First-principles data

According to AM05, Y substituting for Ta in Ta (Im-3m) (1 in 32) (remark: doubtful: it includes the strain energy of another functional's geometry) has an energy of substitution of 1.88 eV.

At the GGA-PBEsol level, substitutional vanadium on the Ti site in cation-ordered orthorhombic zinc titanium nitride (1 in every 8 substituted) shows an energy of substitution of 1.86 eV.

At the r²SCAN level, a (0 1 0)-oriented Sc4CP2 surface (Pbam, no. 55) (5.2 Å thick) shows an E_vac − EF of 3.00 eV.

According to mBEEF, substitutional Si on the P site (SiP) (site 5 of 6) in Ga4P3As (Pm, no. 6) (1 in every 12 substituted) (remark: doubtful: it includes the strain energy of another functional's geometry) has an energy of substitution of 1.98 eV.